DFT (PBEsol) gives monoclinic ordered In0.75Ga0.25P0.75As0.25 (Cm) (+2.4% equibiaxial strain in (001)) (remark: doubtful: the gap is so narrow that the bands may be crossed or inverted) a computed band gap of 0.1 eV. DFT (PBEsol) gives cubic RbKSe (F-43m) a static dielectric constant of 6. HISS predicts that monoclinic PNO2Cl6 (C2/m) has a computed smallest direct gap of 2.993 eV. DFT-LDA predicts that TlAlPAs (P-4m2) (remark: doubtful: the gap is so narrow that the bands may be inverted) has a hole mass (harmonic mean over directions) of 0.055 m_e. DFT-LDA predicts that cubic PdPtSr2 (Fm-3m) (in the Ca2PtPd lattice) has a density of states within about 0.2 eV of the Fermi level of 0.169 states/eV per atom. BEEF-vdW predicts that L10 PtCo (+1.2% strain applied along the [110] axis) (remark: without LO-TO splitting) has a highest zone-center phonon frequency of 203 cm⁻¹. PBEsol+U+D3(BJ)-ATM predicts that tetragonal SnTiSr2O6 (I4/m) (remark: doubtful) has a birefringence (extraordinary less ordinary index) of 0.021. r²SCAN+D4 predicts that tetragonal BiLa2O2 (I4/mmm) (sheared by +2.25% between the [001] and [100] axes) has a computed band gap of 0.0 eV.